Computed values

TaF5 on the CH3-modified Al3Ta(110) slab (aluminum termination, initial CH3 surface density 7.2 per nm²), lateral cell area: 1.4 nm² / rev-vdW-DF2 (remark: an adsorbed state may be short-lived; the layer has a lower arrangement that the search missed) / shortest adsorbate-to-substrate Ta–Al bond distance 2.89 Å / shortest Ta_ads–Ta_surf distance 2.96 Å / shortest adsorbate-to-substrate F–Al bond distance 1.80 Å / largest Ta-F bond length inside the adsorbate 2.19 Å